At the GGA-PBEsol level, BiRu3Hf3As2 (P3) (+1.5% (0001) biaxial strain) shows a lattice parameter along the a axis of 6.817 Å, a lattice constant c of 3.864 Å, a mass per unit volume of 12.79 g cm⁻³, an avg. NN distance r_NN of 2.619 Å, a shortest bond length from As to its first coordination sphere of 2.534 Å and a longest As–neighbour distance in the first coordination sphere of 2.742 Å.
At the rev-vdW-DF2 level, Ge2BiGaTe5 (P3m1) (-1.5% biaxial strain in the (0001) plane) shows a lattice parameter along the a axis of 4.155 Å, a lattice constant c of 17.21 Å, a mass per unit volume of 6.851 g cm⁻³, an avg. NN distance r_NN of 2.927 Å, a shortest bond length from Ga to its first coordination sphere of 2.765 Å and a longest Ga–neighbour distance in the first coordination sphere of 3.081 Å.
At the LDA level, sodium arsenide (P6_3/mmc) shows a modulus of rigidity (Hill average) of 16.21 GPa, a Hill Young's modulus E_H of 40.45 GPa, a C11 of 53.90 GPa, a C12 of 20.89 GPa and a C13 of 6.46 GPa.
At the PET-OMat-S (machine-learned potential) level, a two-dimensional crystal of bismuth(III) telluride shows a lowest ω_opt(Γ) (< 0 if imaginary) of 33.34 cm-1.
At the GGA-PBE level, CaCuOS (Pmmm) (at 5 GPa) shows a longest Ca–neighbour distance in the first coordination sphere of 2.804 Å and a relative change in volume ΔV/V_0 of -6.441 %.
At the MACE-MPA-0 (machine-learned potential) level, SnInAu3Co3 (Pmm2) shows an average volume per atom of 18.0 A^3/atom.
At the SCAN level, VTaCN (R3m) (remark: doubtful: it includes the strain energy of another functional's geometry) shows a heat of formation of -0.85 eV/atom.
At the r²SCAN level, TiPdRuSi6 (P3m1) (remark: doubtful: it includes the strain energy of another functional's geometry) shows a heat of formation of -0.27 eV/atom.